Computed values

isolated Ir adatom at an Ni-alloyed A-type step edge on Ir(111) (Ni in alternate edge sites)
functional: r²SCAN+rVV10
remark: this method missed its lab check on barriers; the adatom is metastable, as it's lower once it enters or rearranges the surface; the slab's magnetism may be an artefact; the added element's arrangement is assumed
barrier for descending the step by exchange, from its upper edge: 0.223 eV
Ehrlich-Schwoebel barrier by exchange (descent saddle less terrace saddle): -0.281 eV

a-InGaZnO (In:Ga:Zn = 5:1:3), In atom (bonded to 5 O; to 6 O without the defect; 2.66 Å from the defect) at interstitial H (charge -1; as a hydroxyl; nearest metals In at 2.5 Å, In at 2.5 Å, Zn at 2.5 Å, In at 2.6 Å and In at 2.7 Å)
functional: LAK on r²SCAN geometries
remark: such values missed their lab check, which had only other elements; a learned potential made the glass; it may ionize in a larger cell; metals trap two of the electrons, and in HSE06 such forms are almost never as stable as charge +1; includes a lasting rearrangement of the glass
quadrupole coupling C_Q of ¹¹⁵In: -157 MHz

Al$_2$O$_3$(0001) (α phase, clean surface), Cl atom (bonded to Al of the surface; one of 2 alike) of reacted SiCl2 (split into Si (on O) and 2 × Cl (on Al)), coverage 0.73 per nm²
functional: r²SCAN ΔSCF on r²SCAN+rVV10 geometries
remark: its lab check passed, but had no case like this; other products may be lower
core-level Cl 2p3/2 binding energy (from the vacuum level of the adsorbate-free surface, calibrated to one measured line): 202.94 eV

amorphous In-Ga-Zn oxide (In:Ga:Zn = 1:1:2), Zn atom (bonded to 4 O; 2.95 Å from the defect) at an O vacancy (charge +2; the missing O was bonded to 2 In and 2 Zn; nearest metals Zn at 2.3 Å, In at 2.3 Å, In at 2.4 Å, Zn at 2.9 Å and Zn at 3.2 Å)
functional: DFT (r2SCAN)
remark: such values missed their lab check; a learned potential made the glass; includes a lasting rearrangement of the glass
quadrupole coupling C_Q of ⁶⁷Zn: -31.1 MHz
field-gradient asymmetry η: 0.83

Pt(111) surface with a 1/4 ML (2×2) oxygen overlayer in fcc hollow sites, Cl atom (bonded to Pt of the surface) of reacted SiMe3Cl (split into C3H9Si (on O) and Cl (on Pt)), coverage 0.94 per nm²
functional: r²SCAN ΔSCF on r²SCAN+rVV10 geometries
remark: its lab check passed, but had no case like this; other products may be lower
core-level Cl 2p3/2 binding energy (from the Fermi level, calibrated to one measured line): 196.78 eV

wurtzite AlN, substitutional tungsten impurity at the aluminum site, net spin 2 μB at charge +1 and 3 μB at charge 0
functional: hybrid DFT (HSE06)
remark: the spin is unsure; such values missed their lab check
emission width at 0 K (electron capture at charge +1): 0.39 eV
emission width at 0 K (hole capture at charge 0): 0.48 eV

non-crystalline In-Ga oxide of metal composition In:Ga = 1:1, Ga atom (bonded to 5 O; 3.04 Å from the defect) at interstitial H (charge +1; as a hydroxyl; nearest metals Ga at 2.4 Å, In at 2.6 Å, In at 2.6 Å, In at 2.7 Å and In at 2.9 Å)
functional: LAK on r²SCAN geometries
remark: such values missed their lab check; a learned potential made the glass
quadrupole coupling C_Q of ⁷¹Ga: -15.1 MHz

tetragonal SrTiO$_3$ in I4/mcm, substitutional ruthenium impurity at the titanium site, net spin 2 μB at charge +2 and 3 μB at charge +1
functional: DD-r²SCAN
remark: depends on the cell's size; may include a distortion of the host itself
mass-weighted displacement ΔQ between the charge states (+2/+1): 1.53 amu^½ Å
largest displacement of an atom between the charge states (+2/+1): 0.07 Å